Simulation summary

[DFT (r2SCAN)] Ge (space group No. 227), Mn dopant on the Ge lattice site at the Shockley partial with 90° between its line and Burgers vector, Burgers vector 1/6⟨112⟩, line along ⟨110⟩, glide plane (111), core structure: glide set, with the double-period reconstruction, one defect per 16.1 Å of line: Mn nearest-neighbour distance at the dislocation core (q = -1) = 2.42 Å, Löwdin charge on Mn at the dislocation core in charge state -1 = 0.98 e, Hirshfeld moment on the Mn atom at the dislocation core (q = -1) = 3.94 μ_B, distance r from the core center, most stable site, charge state -1 = 0.9 Å, excess Voronoi volume, in the undecorated dislocation core, of the lowest-energy site for defect charge -1 = 2.6 %
[r2SCAN on r2SCAN+rVV10 geometries] pristine TiN(100), surface N atom (bonded to 5 Ti, and to Ti of the adsorbate; 0.1 Å above the adsorbate-free surface's top heavy atom) beside intact adsorbed TiBr4, 0.86 nm⁻² coverage: N Bader charge (ground state) = -1.86 e, QTAIM charge of N in the presence of the core hole, including the hole's charge = -1.56 e
[r2SCAN+rVV10] lone Zn ad-atom on Mo(211) (remark: the slab's magnetism may be an artefact): energy change for site exchange with a surface atom = 0.811 eV
[DD-RSH-CAM] rhombohedral Bi2Te3 (space group No. 166), Si-on-Bi substitution (SiBi) (remark: a further charge may be stable; this method missed its lab check): highest thermodynamically stable charge state = 1 e, lowest stable charge state = -1 e
[PBEsol ΔSCF on HSE06 geometries] Hf0.5Zr0.5O2/SiO2 on Si(001), Zr atom (bonded to 6 O at 1.94 to 2.64 Å; 4.2 Å from the defect's centre; 4.7 Å into the amorphous Hf0.5Zr0.5O2 from the SiO2/Hf0.5Zr0.5O2 interface nearest the channel's upper face) at interstitial H (charge +1; 1.4 Å into the amorphous Hf0.5Zr0.5O2 from the SiO2/Hf0.5Zr0.5O2 interface nearest the channel's lower face) in a stack (remark: atoms' shifts narrowly missed their lab check; one small model of the interface; without the defect, a final state kept from drawing electrons into an empty level; a final state kept from drawing electrons into an empty level): Zr 3d core-level shift relative to the same atom in the defect-free structure = -0.22 eV, initial-state component of the Zr 3d CLS vs. the same atom in the defect-free cell = -0.22 eV, Zr 3d chemical shift due to final-state effects, relative to the same atom in the defect-free system = 0.00 eV
[TASK on r2SCAN geometries] AlN (P63mc) with Te on 1.39% of the N sites (6.7×10²⁰ cm⁻³), periodic array of neutral dopants, at the undoped r2SCAN lattice, site symmetry m, no spin-orbit coupling (remark: not checked against measurements): calculated mean energy of the lowest majority-spin impurity band in the gap above the valence band edge = 0.68 eV, calculated lower edge of the lowest majority-spin in-gap impurity band relative to the VBM = 0.48 eV, calculated upper band edge of the lowest majority-channel dopant band within the bandgap, referenced to the VBM = 0.89 eV, occupancy f of the lowest majority-spin impurity band (IB) in the gap = 100 %, Te character of the lowest majority spin in-gap impurity band = 40 %, weight on atoms neighboring Te of the lowest majority-spin impurity band in the band gap = 6 %
[DFT (r2SCAN)] VN (space group No. 187), osmium impurity atoms dissolved, Δμ_i ≤ 0 and vacancy E_f ≥ 0 as the only bounds on the rich limits, no limits from other compounds (remark: this method missed its lab check): equilibrium activation energy for diffusion by the V vacancy mechanism, relative to its most stable site (V-rich limit) = 6.95 eV, activation energy for V-vacancy-mediated diffusion at equilibrium under N-rich conditions, referenced to the most stable site = 4.24 eV
[B2GP-PLYP-D3(BJ)//ωB97X-D3(BJ)] gas-phase ion-pair formation e⁻ + Ti(OMe)4(AsH3) → Ti(OMe)3(AsH3)⁺ + OCH3⁻ + e⁻ (remark: not checked against measurements): thermodynamic threshold (T = 0 K) = 7.64 eV